First-principles data

r2SCAN+rVV10 predicts that an O atom (in C3H11HfO3Si; bonded to Si and Hf) of the adsorbed product of the step Hf-O-H* + SiMe3(NMe2) → Hf-O-SiMe3* + HNMe2 (earlier: HfCl4 binds at O-H and loses Cl as HCl, then H2O replaces the grafted group's Cl with OH, releasing HCl (three times)) on α-cristobalite SiO<sub>2</sub>(101) with 4.9 Q³ silanols/nm² (coverage 0.61 × 10¹⁴ cm⁻²) (remark: the product may have lower forms) has an O–Si bond length of 1.66 Å, an O–Hf bond length of 1.92 Å and a Δz above the uppermost heavy atom of the adsorbate-free surface of 2.5 Å.